Calculated properties

r²SCAN run on rhombohedral Ba6RhPt (space group R-3, No. 148) finished: elastic constant (C11) = 24.1 GPa, elastic constant (C12) = 7.2 GPa, elastic constant (C13) = 7.8 GPa, elastic constant (C33) = 34.1 GPa, elastic constant (C44) = 8.3 GPa, elastic constant (C14) = -1.9 GPa
r2SCAN+rVV10 shifted to the HSE06 gap run on tetragonal NaGaTe2 (space group I4/mcm, No. 140) finished: refractive index at long wavelengths = 2.89, electronic permittivity = 8.34, refractive index at 589 nm = 3.44, birefringence at long wavelengths = 0.334, birefringence at 589 nm = 0.362, onset of direct absorption at 1 per μm = 2.18 eV
r2SCAN+rVV10 shifted to the HSE06 gap run on orthorhombic FrHgCmSe3 (space group Cmcm, No. 63) finished: theoretical onset above band gap = 0.08 eV, onset of direct absorption at 10 per μm = 3.31 eV, direct absorption at 589 nm = 0.00 per μm, efficiency of an ideal solar cell 0.5 μm thick by direct absorption = 16.1 %
r²SCAN run on tetragonal Sc3Ni2Zn (space group P4/mmm, No. 123) finished: states at the Fermi level per eV per atom of its element (Sc 3d) = 0.59, states at the Fermi level per eV per atom of its element (Ni 3d) = 0.43, states at the Fermi level per eV per atom of its element (Zn 3d) = 0.012
r2SCAN+rVV10 run on trigonal CsTlPaCl6 (space group P-31c, No. 163) finished: mean electron mass = 8.70 m_e
r2SCAN+rVV10 run on rhombohedral Y2SiBr2 (space group R-3m, No. 166) finished: quadrupole coupling size (Br) = 14.8 MHz, highest NQR line (Br) = 7.39 MHz
r²SCAN run on hexagonal Sc2Cu3Al (space group P63/mmc, No. 194) finished: plasma frequency = 3.98 eV, rms Fermi velocity = 3.89 ×10⁵ m/s, resistivity times mean free path = 12.6 ×10⁻¹⁶ Ω m², lowest plasma frequency = 3.78 eV, highest plasma frequency = 4.36 eV, resistivity times mean free path along best axis = 10.4 ×10⁻¹⁶ Ω m²
r²SCAN run on orthorhombic Na4(AsO4)(OH) (space group Pnma, No. 62) finished: hole mass (along a) = 18 m_e, hole mass (along b) = 22 m_e